First-principles data

HSE06 gives an H-occupied O vacancy in amorphous Ga-Zn oxide with Ga:Zn = 1:2 (mean over 4 sites with 2 Ga + 1 Zn around the site, Fermi level at the conduction band minimum, against ½O2 and ½H2) (remark: a learned potential made the glass; not checked against measurements) an energy of formation for charge state +1 of 3.76 eV. rev-vdW-DF2 gives the reaction IrCp(CO)2* → Ir(CO)2* + (Cp)* on Si-terminated IrSi(011) (axes b < a < c) (remark: this method missed its lab check) a reaction barrier measured from the adsorbed reactant of 0.08 eV and a transition-state energy referenced to the vapour-phase reactant of -2.15 eV. r2SCAN ΔSCF on r2SCAN+rVV10 geometries predicts that a surface Mo atom (bonded to 10 Mo, and to Cl and Si of the adsorbate; 0.2 Å above the adsorbate-free surface's top heavy atom; one of 2 alike) beside reacted SiCl4 (split into ClSi (on Mo) and 3 × Cl (on Mo)) on adsorbate-free Mo (110) facet (coverage 0.89 per nm²) (remark: its lab check passed, but had no case like this; other products may be lower) has an E_B(Mo 3d5/2) (E_F = 0, calibrated to one experimental line) of 227.82 eV, a Mo 3d5/2 chemical shift referenced to the substrate's own Mo 3d5/2 line of -0.08 eV, a Mo 3d5/2 CLS in the initial-state approximation, relative to the substrate peak of 0.08 eV and a relaxation contribution to the Mo 3d5/2 chemical shift with respect to the substrate peak of -0.16 eV. r2SCAN+rVV10 predicts that polar orthorhombic (Pca21) Hf0.5Zr0.5O2 (clamped to the polar phase's (001) plane at -3% biaxial strain, in its own lowest orientation, one quasi-random Hf16Zr16O64 cell) (remark: not checked against measurements) has a total energy relative to the ferroelectric orthorhombic (Pca2_1) film of -66.4 meV per formula unit. a collision-limit estimate on ωB97M(2)//PBE0-D3(BJ) gives the gas-phase reaction [CaCl2]2 → 2 CaCl2 (remark: not checked against measurements) a log10 of an upper bound on the high-pressure rate constant in s⁻¹ at 200 °C of -6.5, a log10 of an upper bound on the high-pressure rate constant in s⁻¹ at 300 °C of -2.4 and a log10 of an upper bound on the high-pressure rate constant in s⁻¹ at 400 °C of 0.5. HSE06 on r2SCAN geometries gives an In atom (bonded to 6 O; 2.60 Å from the defect) at interstitial H (charge +1; as a hydroxyl; nearest metals Zn at 2.5 Å, Zn at 2.6 Å, In at 2.6 Å, In at 2.6 Å and In at 2.8 Å) in In-Ga-Zn oxide (amorphous, 5:1:6 metal atomic ratio) (remark: such values missed their lab check, which had only other elements; a learned potential made the glass; the sign means little, as η is near 1) a ¹¹⁵In quadrupolar coupling constant C_Q of 160 MHz. HSE06 on r2SCAN+rVV10 geometries gives the (10-10)-oriented 180° domain wall in MgTe with the wurtzite structure (the zigzag inversion boundary IDB*) (remark: not checked against measurements) a domain wall energy of 62.9 mJ/m² and a ΔE‡ for a one-step displacement of the whole domain wall, per wall area of 155.3 mJ/m². ωB97M-V//ωB97X-D3(BJ) gives gaseous SiMe2(iPr) (name: isopropyldimethylsilicon) (remark: not checked against measurements) an ionisation energy (vertical) of 6.96 eV, an adiabatic ionization potential of 5.94 eV, a vertical electron affinity of 0.35 eV and a vertical detachment energy of the anion of 1.54 eV.